| crystal | symmetry | case | theory | ionization energy [eV] | measured |
|---|---|---|---|---|---|
| SnSiO$_{4}$(110) slab | C222$_{1}$ | 15.8 Å film | PBE0@PBE | 10.04 | - |
| cubic barium chloride(111) slab | Fm-3m | 16.7 Å film | DFT-PBEsol | 7.13 | - |
| thenardite (sodium sulfate) | Fddd | (010) face, 4.9 Å film | DFT-PBEsol | 6.40 | - |
| romarchite (tin monoxide) | - | sheet, 3 layers | DFT (LDA) | 4.31 | SnO (P4/nmm): ionisation energy = 4.65 eV (film, p-type, measured in air, photoelectron spectroscopy in air) |